Computed values

Task: estimate the r2SCAN+rVV10 result for Rh₃SbTe₅ (#8).
Answer: net moment 0.00 μB per atom